* BaTiO3 in Amm2, +1.5% uniaxial strain along [100]: rigid-ion Morse (force field) (remark: doubtful) energy relative to the unstrained cell 1.161 meV/atom, uniaxial stress, positive in tension 1.898 GPa
* Ti8Mo4CN3 in P-3m1, no. 164, using the Zr8Mo4CN3 cell parameters: r2SCAN mean distance to the nearest neighbour 2.405 Å, mean distance from the Ti site to its 3 nearest neighbours 2.183 Å
* ZnSnO3 in C2/m, no. 12, +3.6% uniaxial deformation along [010], cell otherwise fixed: PBEsol mean distance to the nearest neighbour 1.976 Å, shortest distance from O to its first shell of neighbours 1.934 Å, longest distance from O to its first shell of neighbours 2.245 Å
* Ta2O5 in Pmm2, no. 25: PBE (remark: doubtful: it includes the strain energy of another functional's geometry) formation energy -2.87 eV/atom [expt.: Ta2O5 (phase not stated): formation enthalpy -2100 kJ/mol (298 K)]
* Co3Ni4Cu in P3m1, no. 156, biaxial ε_∥ = -2%, (10-10) plane: PBEsol volume 10.3 Å³/atom
* Sc2PtCdZn2 in Amm2, no. 38: PBEsol formation energy -0.56 eV/atom
* LiCdF3 in Pm-3m, no. 221: HSE06@PBE calculated smallest direct gap 6.371 eV
* Pt2PdNiSi4 in Pm, no. 6, under 12 GPa: r2SCAN calculated band gap 0.00 eV
* Ca3P4 in Fdd2: PBE transverse speed of sound in a polycrystal 3.478 km/s, elastic Debye temperature 405.4 K
* SiTe2 in Ibam, no. 72: PET-MAD-S 1.6+D3(BJ) (machine-learned potential) volume 34.6 Å³/atom
* ordered In0.5Ga0.5As in P-4m2, no. 115, using the InGaSb2 cell parameters: PBE (remark: without LO-TO splitting) highest zone-center phonon 173 cm-1
* PtAgCuTa in Pmmm, no. 47: r2SCAN calculated band gap 0.00 eV